Au2Pd6Pt (space group C2/m), (1 0 0) slab, slab thickness = 4.2 Å | DFT (r2SCAN) | γ_surf 1.64 J/m²
BaCF (space group C2/m), (0 1 0) slab, slab thickness = 10.8 Å | r2SCAN+rVV10 | γ_surf 0.67 J/m²
PdNbSi (space group Pnma), (0 1 0) slab, slab thickness = 3.7 Å | PET-OMAD-S (machine-learned potential) | γ_surf 2.28 J/m²
Ti (space group R-3m), (11-20) slab, slab thickness = 4.3 Å | PET-OMat-S (machine-learned potential) | γ_surf 1.74 J/m²; vs measured: Ti (phase not stated): mean surface energy 1.7 J/m² (high temperature, printed temperature unit doubtful)